First-principles data

Cu3Bi3Sn2 (P4mm, tetragonal) | RPBE (remark: doubtful: it includes the strain energy of another functional's geometry) | formation energy: 0.27 eV per atom
WMo2VS8 (P3m1, trigonal) | PBE+D3(BJ) | magnetic moment: 0.06 μB per atom
ordered HgSe0.5Te0.5 (P3m1, trigonal) | PBE | formation energy: -0.15 eV per atom
S (P3121) | PBE | calculated band gap: 2.49 eV; vs measured: S (native sulfur, Fddd): band gap 2.6 eV (approximate)